Simulation summary

Task: estimate the PET-MAD-S 1.6 (machine-learned potential) result for Be1 S6 Zn5 in P3m1, no. 156.
Answer: elastic constant C44 31.05 GPa, ν_VRH 0.298, aggregate compressional wave velocity VP 5.696 km s⁻¹, transverse wave speed cT in a polycrystalline solid 3.054 km s⁻¹ and Debye temperature ΘD from the average sound velocity 382.1 K

Q: What does PBE0 give for Al1 B1 N1 P1 in Pmc21, no. 26?
A: The calculated minimum direct band gap is 2.646 eV.

Task: estimate the PET-MAD-S 1.6 (machine-learned potential) result for ordered Pb2PI0.5Br0.5 in P2/m, no. 10.
Answer: lowest optical phonon frequency at Γ (imaginary shown as negative) 28.91 cm^-1

Task: estimate the PET-MAD-S 1.6+D3(BJ) (machine-learned potential) result for magnesium telluride in Fm-3m, no. 225.
Answer: relative energy vs. the R3m polymorph 45.78 meV atom⁻¹

Q: What does PBEsol give for ZrSn2O6 in P-31m?
A: The formation energy from the elements is -2.27 eV atom⁻¹.

Task: estimate the PET-MAD-S 1.6 (machine-learned potential) result for Be1 Cd1 Se1 Te1 in Pmm2, no. 25.
Answer: lowest optical phonon frequency at Γ (imaginary shown as negative) 67.87 cm^-1

Task: estimate the PBEsol+D3(BJ) result for Be2 C3 in Pnnm, no. 58.
Answer: electron effective mass m* 0.34 m0

Task: estimate the SevenNet-l3i5 (machine-learned potential) result for Fe2 Lu1 Si2 in I4/mmm, no. 139.
Answer: volume per atom 14.5 Å3/atom